First-principles data

EuHg (space group Pm-3m) by HSE06 → magnetic moment per atom 3.62 μB per atom
Gd2MnIr4As3 (space group P-4m2, no. 115) by MACE-MPA-0 (machine-learned potential) → Voigt–Reuss–Hill shear modulus 42.52 GPa, Young's modulus (Voigt–Reuss–Hill average) 116.6 GPa, elastic tensor component C11 213.4 GPa, elastic tensor component C12 110.8 GPa, elastic tensor component C13 131.2 GPa, elastic tensor component C33 188.5 GPa
Sn3O4 (space group P2_1/c, no. 14), -1.5% biaxial strain in the (100) plane by HSE06 → calculated min. direct gap 2.640 eV
CrV2NbN4 (space group C2/m, no. 12) by OFR2 (remark: doubtful: it includes the strain energy of another functional's geometry) → E_form -1.08 eV per atom
Ag2CuPO4 (space group P1, no. 1), -0.8% uniaxial strain along [001] by HSE06 → first-shell Ag bond distance (max.) 2.759 Å
V5Ru4Co (space group P4/mmm, no. 123), -2.25% biaxial strain in the (001) plane by PET-OMat-S (machine-learned potential) → strain energy per atom 7.994 meV per atom, mean in-plane stress (negative in compression) -4.161 GPa
La4Se3 (space group R-3m) by r2SCAN+rVV10 → E_form -1.87 eV per atom
Mn5In (space group Cmmm, no. 65), -1% uniaxial strain along [010] by r2SCAN (remark: doubtful: it relaxed to a cell whose proportions differ from the given one's by over 8%) → electronic DOS in a window of about ±0.2 eV centered on the Fermi energy 0.512 states/eV per atom, spin polarization near EF -22.30 %, largest atomic spin magnetic moment 4.108 Bohr magnetons, strain energy per atom 0.202 meV per atom, applied uniaxial stress (σ > 0 for tension) -0.464 GPa
2H-WSe2, +2.25% shear strain between [11-20] and [1-100] by rev-vdW-DF2 → calculated min. direct gap 1.514 eV [expt.: unstrained WSe2 (2H, P63/mmc): smallest direct gap 1.78 eV (single crystal, 117 K, A exciton series limit, n = 2 to 5, thickness above 200 nm, exciton absorption series)]
FePb2C6P6 (space group P-3, no. 147) by LDA → calculated min. direct gap 1.087 eV
LiMgLa2Rh2Si4 (space group C222) by r2SCAN → average volume per atom 18.4 Å³/atom
Ta6W5Al (space group Immm, no. 71) by r2SCAN → Debye temperature from elastic wave velocities 309.5 K
Ba5SrLa2Sn8 (space group I4/mmm, no. 139) by PET-MAD-S 1.6 (machine-learned potential) (remark: without LO-TO splitting) → highest phonon wavenumber at q = 0 (without LO–TO splitting) 139 cm⁻¹
YB2 (space group P6/mmm), on the lattice of NpB2 by AM05 → electronic DOS in a window of about ±0.4 eV centered on the Fermi energy 0.487 states/eV per atom
Ba6Bi3N2 (space group I4/mmm, no. 139), -1% uniaxial strain along [110] by HSE06 (remark: doubtful: it relaxed to a cell whose proportions differ from the given one's by over 8%) → average volume per atom 37.4 Å³/atom
MgPb3S4 (space group C2/m), -1% biaxial strain in the (001) plane by PBEsol → electron effective mass m* 0.24 m_e
C10H4Br2N4S4 (space group P2_1/c, no. 14), at 2 GPa by r2SCAN+D3(BJ) → wavenumber of the lowest-lying optical phonon at the Brillouin zone centre (negative if imaginary) 39.90 cm⁻¹
V5TaSiC3 (space group P3m1) by PBEsol+DMFT → calculated Eg 0.00 eV
VMn3Te8 (space group R-3m) by BEEF-vdW → magnetic moment per atom 0.86 μB per atom
Ga3Al3Sb2PAs3 (space group Cm, no. 8), -1.5% uniaxial strain along [100] by HSE06 → first-shell P bond distance (max.) 2.435 Å, strain averaged over the two transverse directions 0.372 %
YbH4As2 (space group I4_1/amd, no. 141) by MS0 (remark: doubtful: it includes the strain energy of another functional's geometry) → E_form -0.28 eV per atom
Ni2BC (space group P2_1/m, no. 11) by RPA@r2SCAN → energy relative to the ordered Amm2 structure 54.44 meV per atom
Li4Hf2Se5S (space group Pm, no. 6) by PET-OMat-S (machine-learned potential) → wavenumber of the lowest-lying optical phonon at the Brillouin zone centre (negative if imaginary) 39.58 cm⁻¹
SbNiH6 (space group R-3, no. 148), at 3 GPa by r2SCAN → a-axis lattice constant 4.518 Å, c lattice constant 12.01 Å, D_calc 4.377 g/cm3, average nearest-neighbor distance 1.606 Å, mean bond length between the H site and its 2 nearest neighbours 1.743 Å
Cu2ZnSiS4 (space group Pc) by GW (G₀W₀@r2SCAN) → calculated Eg 2.66 eV [expt.: Cu2ZnSiS4 (orthorhombic, wurtzite-derived, Pmn21): band gap 2.94 eV]
MgAgInTe3 (space group Cm, no. 8) by TASK (remark: doubtful) → directionally averaged hole effective mass (harmonic mean) 0.655 m_e
Cd2Mg2SSe3 (space group P3m1, no. 156) by WC → average volume per atom 26.2 Å³/atom
In7Pb5 (space group Pmm2, no. 25) by r2SCAN+SOC → average volume per atom 28.6 Å³/atom
SnZnHf2O6 (space group R3, no. 146) by rev-vdW-DF2 → strong-absorption edge at α = 10 × 10⁴ cm⁻¹ 3.234 eV, R at 589 nm 15.34 %, refractive index n (λ = 589 nm) 2.288, extinction coefficient κ (λ = 589 nm) 0.000, refractive index n (λ = 193 nm) 1.805, extinction coefficient κ (λ = 193 nm) 1.445
ZrTi2GeO8 (space group Cm, no. 8), at 5 GPa by r2SCAN → a-axis lattice constant 10.51 Å, lattice parameter b 3.784 Å, c lattice constant 7.533 Å, D_calc 4.601 g/cm3, average nearest-neighbor distance 1.902 Å, shortest O–neighbor distance in the first coordination shell 1.856 Å
LaCoIr (space group Imma, no. 74), at 5 GPa by r2SCAN → first-shell Ir bond distance (max.) 3.070 Å, relative change in volume ΔV/V0 -2.995 %
ZnSnCl6 (space group R-3, no. 148) by HSE06 (remark: doubtful: it includes the strain energy of another functional's geometry) → E_form -0.97 eV per atom